Simulation summary

Compound & Symmetry & System & Functional & Remark & Largest moment of an atom by r2SCAN+U+V [μB] \\
\hline
PdCoRb$_2$F$_6$ & Fm-3m & element: Pd & r²SCAN+U+V (U and V by linear response) & - & 2.64 \\
RbCuF3 & I4/mcm & element: Cu & r²SCAN+U+V (U and V by linear response) & - & 0.80 \\
SmTbMn2O6 & Pmn21 & element: Mn & r²SCAN+U+V (U and V by linear response) & 4f moments left out & 3.49 \\
Rb2MnPdF6 & P4/mmm & element: Pd & r²SCAN+U+V (U and V by linear response) & - & 4.22 \\